Simulation summary

compound, space group, system, method, remark, result
orthorhombic Cu2In, No. 63, "(001) surface plane, thickness t = 8.5 Å", PBEsol, -, density of states within about 0.2 eV of the Fermi energy 0.386 states/eV per atom
TaIr, Pmma, "(100) surface, 6.9 Å film", BLYP, -, density of states within about 0.2 eV of the Fermi energy 1.202 states/eV per atom
Au3Sn2Sb, -, "thin film exposing the (110) face, ~13 Å thick, indexed on the ordered crystal's axes", r²SCAN, doubtful, density of states within about 0.2 eV of the Fermi energy 0.420 states/eV per atom
trigonal RuRh, No. 164, -, r²SCAN, -, density of states within about 0.2 eV of the Fermi energy 0.995 states/eV per atom; mean carrier speed at the Fermi energy 4.656 10⁵ m/s
monoclinic ReOF2, No. 12, "2D form, 1 ML", v2-sregTM, -, density of states within about 0.2 eV of the Fermi energy 0.190 states/eV per atom
Ti4Mo3, Cm, "(010) surface, 7.9 Å film", r²SCAN, -, density of states within about 0.2 eV of the Fermi energy 1.120 states/eV per atom
HfAuCuIn, -, "thin film exposing the (110) face, thickness of about 9 Å, with substitution of the outermost Cu by Zn", r²SCAN, -, density of states within about 0.2 eV of the Fermi energy 0.291 states/eV per atom
tetragonal TiRh5Zn2, No. 139, "(100) surface plane, thickness t = 3.9 Å", HSE12, -, density of states within about 0.2 eV of the Fermi energy 0.445 states/eV per atom